DFT results

## PtPb in P63/mmc, (10-10) surface, 11.4 Å film
PBE results
specific surface energy: 0.6 J/m2

## monoclinic W$_3$Ge$_2$Si$_4$ in C2/m
PBEsol results
softest optical mode frequency at q = 0 (negative if unstable): 145.8 cm-1